Task: estimate the TASK result for N on O's site near the interface of SiO2 on Si3N4 (5.2 Å into the amorphous SiO2 from interface 2, at a site bonded to 2 Si) (remark: one site in one model; one charge is only metastable; the same calculation in HSE06 missed its lab check).
Answer: +1/0 CTL referenced to the VBM of amorphous Si3N4 -1.91 eV